Simulation summary

Compound & System & Functional & Remark & Result \\
\hline
thermal ALD of CoAl on Al/Co-terminated CoAl(110) from Co2(CO)8, then AlH3(N(CH3)3) & doses: 10 Pa for 2 s then 100 Pa for 10 s, with 5 s purges & a mean-field microkinetic model on r2SCAN+rVV10//rev-vdW-DF2 (worse than guessing on published processes) & this model missed its lab check; growth from the precursor alone may be false; the model has no sink for the precursor's carbon, so any that stays limits growth; the slab's lower magnetic state isn't used; unlimited, CVD-like growth from an endless supply of gas, off the film's composition, with solid C favoured; the co-reactant alone keeps depositing its own metal & net number of Al atoms deposited per unit area per cycle at 200 °C 4.3e+06 atoms/nm²; net number of Co atoms deposited per unit area per cycle at 200 °C 340 atoms/nm²; net number of Al atoms deposited per unit area per cycle at 300 °C 17000 atoms/nm²; net number of Co atoms deposited per unit area per cycle at 300 °C 26000 atoms/nm²; net number of Al atoms deposited per unit area per cycle at 400 °C 410000 atoms/nm²; net number of Co atoms deposited per unit area per cycle at 400 °C 160000 atoms/nm² \\
thermal ALD of RuAl on Al-terminated RuAl(100) from RuF5, then AlH(CH3)2 & doses: 10 Pa for 2 s then 100 Pa for 10 s, with 5 s purges & a mean-field microkinetic model on r2SCAN+rVV10//rev-vdW-DF2 (worse than guessing on published processes) & this model missed its lab check; saturation is unsure, as dense layers rebuild the surface; no growth of RuAl, with solid AlF3 favoured; that may be false, as this functional puts deposition too far uphill; the co-reactant alone keeps depositing its own metal; not yet steady; a gap in growth may be false, as a full layer can jam in the model & net number of Al atoms deposited per unit area per cycle at 400 °C -0.028 atoms/nm²; net number of Ru atoms deposited per unit area per cycle at 400 °C 0.00 atoms/nm² \\